Calculated properties

Task: estimate the r²SCAN result for pseudobrookite O5Sc2Ti.
Answer: bulk modulus K 176 GPa

Task: estimate the r²SCAN result for AlFeMn [P4/nmm, No. 129].
Answer: elastic shear modulus 58 GPa and modulus of elasticity in tension 147 GPa

Q: What does r2SCAN+rVV10 give for STe7Zn8 [F-43m, No. 216]?
A: The bulk modulus K is 54 GPa.

Q: What does r2SCAN+rVV10 give for the (010) surface of Ca3Bi2O [Pbam]?
A: The surface energy is 0.64 J/m2.